Simulation summary

Calculations on the reactant complex of the gas-phase protolysis Ni(tmeda)Cl2 + HCOOH → Ni(tmeda)(HCOO)Cl + HCl (triplet; tmeda: tetramethylethylenediamine) with ωB97X-D3(BJ) yield a H–Cl distance (bond formed in the reaction) of 2.01 Å and a Mayer bond index of the H-Cl bond that the reaction creates of 0.17. With ωB97X-D3(BJ), we obtain for the TaCl$_5$ + CH$_3$OH → Ta(CH$_3$O)Cl$_4$ + HCl TS (protolysis, gas phase) (along the singlet reaction coordinate) a r(H–Cl) for the bond being formed of 1.42 Å and a MBO of the forming H–Cl bond of 0.69. Calculations on the RhCl(CO)$_2$·CH$_3$CH(CH$_3$)OH adduct preceding gas-phase protolysis to Rh(CH$_3$CH(CH$_3$)O)(CO)$_2$ and HCl (S = 0) with ωB97X-D3(BJ) yield a H–Cl distance (bond formed in the reaction) of 2.30 Å and a Mayer bond index of the H-Cl bond that the reaction creates of 0.09. Calculations on the gas-phase protonolysis TS for NbCl$_5$ + (CH$_3$)$_3$CNH$_2$ → Nb((CH$_3$)$_3$CNH)Cl$_4$ + HCl (along the singlet reaction coordinate) with ωB97X-D3(BJ) yield a r(H–Cl) for the bond being formed of 1.39 Å and a MBO of the forming H–Cl bond of 0.73. Calculations on the transition state of the gas-phase reaction HfCpCl3 + Si(OH)(OSiH3)3 → Hf(OSi(OSiH3)3)CpCl2 + HCl (singlet path; second reactant: a molecular model of a lone silanol; surface modeled: silica) with ωB97X-D3(BJ) yield a r(H–Cl) for the bond being formed of 1.40 Å and a MBO of the forming H–Cl bond of 0.72. With ωB97X-D3(BJ), we obtain for the TS of the addition channel leading to W(OH)ClF$_4$ in the gas-phase reaction of WOF$_4$ with HCl (along the singlet reaction coordinate) a distance between the H and Cl atoms of the bond being broken of 1.50 Å, an order of the breaking hydrogen-chlorine bond from Mayer analysis of 0.57, a r(W–Cl) for the bond being formed of 2.58 Å, a MBO of the forming W–Cl bond of 0.58, a r(H–O) for the bond being formed of 1.29 Å and a MBO of the forming H–O bond of 0.34. Calculations on the reactant-side complex in the gas-phase protolytic ligand exchange PtCl₂(CO)₂ + HN(CH₃)₂ → Pt(N(CH₃)₂)Cl(CO)₂ + HCl (singlet spin state) with ωB97X-D3(BJ) yield a H–Cl distance (bond formed in the reaction) of 2.98 Å and a Mayer bond index of the H-Cl bond that the reaction creates of 0.00. Calculations on the addition WOF$_4$(g) + HCl(g) → W(OH)ClF$_4$(g) with ωB97X-D3(BJ) yield a H–Cl distance in the product (broken bond) of 3.21 Å, a product Mayer bond order for the broken hydrogen–chlorine bond of 0.00, a r(W–Cl) for the bond formed in the product of 2.29 Å, a W–Cl Mayer bond order in the product (new bond) of 1.12, a r(H–O) for the bond formed in the product of 0.96 Å and a H–O Mayer bond order in the product (new bond) of 0.92.